Simulation summary

crystal & system & method & remark & result \\
\hline
α-cristobalite SiO2(101) surface with 4.9 single silanol groups/nm² & reaction O-H* + SiMe2(OMe)2 → O-SiMe2(OMe)* + MeOH (first ligand exchange), slab area 1.63 nm² per cell & HSE06-D3(BJ)//r²SCAN+rVV10 & - & theoretical thin-slab Eg including surface states prior to reaction 7.75 eV; E_HOMO (slab, vs. vacuum, before reaction) -9.20 eV; slab LUMO energy relative to vacuum before the reaction step -1.44 eV; theoretical band gap of the thin slab at the transition state (surface states included) 6.60 eV; theoretical thin-slab band gap including surface states after the reaction and removal of any gaseous product 6.98 eV; ε_HOMO of the product slab relative to the vacuum level after removal of any volatile product -8.00 eV \\
Al2O3(1-102) (α phase, clean surface) & etch step *OH + *OH → *O + H2O(g) (H2O forming from OH and a neighbouring OH; once the site has reacted with 2 HF), supercell cross-section 1.22 nm² & HSE06-D3(BJ)//r²SCAN+rVV10 & - & theoretical thin-slab band gap including surface states at the transition state 5.69 eV; theoretical thin-slab band gap including surface states after the reaction step and removal of any gaseous product 5.12 eV; position of the slab's highest occupied electronic level after the step and loss of any gaseous product (vacuum level set to zero) -8.45 eV; E_LUMO − E_vac of the slab (after the step, any gaseous product desorbed) -3.32 eV \\
(0001)-oriented beta-Si3N4 with surface concentrations of 6.0 NH2/nm2 and 6.0 NH/nm2 & reaction N-H* + SiHMe(OEt)2 → N-SiHMe(OEt)* + EtOH (first ligand exchange), slab area 1.50 nm² per cell & HSE06-D3(BJ)//r²SCAN+rVV10 & - & theoretical thin-slab Eg including surface states prior to reaction 4.14 eV; E_HOMO (slab, vs. vacuum, before reaction) -4.87 eV; slab LUMO energy relative to vacuum before the reaction step -0.73 eV; theoretical band gap of the thin slab at the transition state (surface states included) 4.41 eV; theoretical thin-slab band gap including surface states after the reaction and removal of any gaseous product 4.20 eV; ε_HOMO of the product slab relative to the vacuum level after removal of any volatile product -4.85 eV \\
otherwise clean Si(001)-2×1, with its top layer of Ge & reaction SnH2* → SnH* + H* (decomposition of an adsorbed fragment; the group's H moves to a surface Ge atom that is two bonds from its site) bridging the two atoms of one dimer (Ge and Ge), 2.36 nm² cell & HSE06-D3(BJ)//r²SCAN+rVV10 & its k-points omit Γ, so the gap may be too wide & theoretical thin-slab Eg including surface states prior to reaction 1.17 eV; E_HOMO (slab, vs. vacuum, before reaction) -5.26 eV; slab LUMO energy relative to vacuum before the reaction step -4.08 eV; theoretical band gap of the thin slab at the transition state (surface states included) 1.24 eV; theoretical E_gap (thin slab, incl. surface states, products adsorbed) 1.12 eV \\
(2×1)-reconstructed Ge(100) surface with each dimer atom capped by a single H & etch step (*Ge)2(*GeH)Ge• + HCl(g) → (*Ge)2(*GeH)GeCl + H(g) (the dangling bond taking Cl from HCl), supercell cross-section 1.28 nm² & HSE06-D3(BJ)//r²SCAN+rVV10 & its k-points omit Γ, so the gap may be too wide & theoretical Eg of the thin slab before reaction, surface states included 1.09 eV; HOMO level of the slab before the etch step (E_vac = 0) -5.11 eV; lowest unoccupied level of the slab relative to the vacuum level before reaction -4.02 eV; theoretical thin-slab band gap including surface states at the transition state 1.75 eV; theoretical thin-slab band gap including surface states after the reaction step and removal of any gaseous product 1.75 eV; position of the slab's highest occupied electronic level after the step and loss of any gaseous product (vacuum level set to zero) -5.42 eV \\
(2×1)-reconstructed Si(100) surface with each dimer atom capped by a single H & etch step (*Si)2(*SiH)Si• + XeF2(g) → (*Si)2(*SiH)SiF + XeF(g) (the dangling bond taking F from XeF2), supercell cross-section 1.18 nm² & HSE06-D3(BJ)//r²SCAN+rVV10 & its k-points omit Γ, so the gap may be too wide & theoretical Eg of the thin slab before reaction, surface states included 1.47 eV; HOMO level of the slab before the etch step (E_vac = 0) -5.29 eV; lowest unoccupied level of the slab relative to the vacuum level before reaction -3.82 eV \\